compound; space group; theory; result; measured
Ag4AsSe4Cl; I-4; HSE06; "computed smallest direct band-gap energy E_g,dir 1.43 eV; computed fundamental gap including spin–orbit effects 1.03 eV"; -
CuAs2; #29; HSE06; "computed smallest direct band-gap energy E_g,dir 1.30 eV; crystallographic density D_x 5.93 g cm⁻³; energy above the convex hull of competing phases -22 meV per atom"; CuAs2 (paxite, P21/c): density = 5.97 g/cm³ (calculated from X-ray cell)